PBE+D3(BJ) run on BiSb3Se6 (R3m) finished: formation enthalpy = -0.3 eV per atom
r2SCAN run on Na2TaNbO6 (R3) (remark: doubtful: it includes the strain energy of another functional's geometry) finished: formation enthalpy = -2.9 eV per atom
rSCAN run on Ba2SrCl6 (#189) (remark: doubtful: it includes the strain energy of another functional's geometry) finished: formation enthalpy = -2.9 eV per atom
PBEsol run on HfZr2TiSi4 (#6) (remark: doubtful: it includes the strain energy of another functional's geometry) finished: formation enthalpy = -0.9 eV per atom
LDA run on Co6Ni2Si3Ge (#6) (remark: doubtful: it includes the strain energy of another functional's geometry) finished: formation enthalpy = -0.4 eV per atom
MACE-MPA-0 (machine-learned potential) run on Zn4Te2SeS (#111) finished: formation enthalpy = -0.6 eV per atom
SevenNet-l3i5+D3(BJ) (machine-learned potential) run on HfZrO4 (#11) finished: formation enthalpy = -3.5 eV per atom
PBE run on B1 NaF finished: formation enthalpy = -2.7 eV per atom [observed: formation enthalpy = -571 kJ/mol (298 K)]
PBEsol run on TaPO5 (#15) finished: formation enthalpy = -2.7 eV per atom
AM05 run on KLaZr2O6 (#121) finished: formation enthalpy = -3.3 eV per atom
MACE-MPA-0+D3(BJ) (machine-learned potential) run on PbCdSSe (#160) finished: formation enthalpy = -0.6 eV per atom
PBEsol run on CuPd5P2As2 (#42) finished: formation enthalpy = -0.2 eV per atom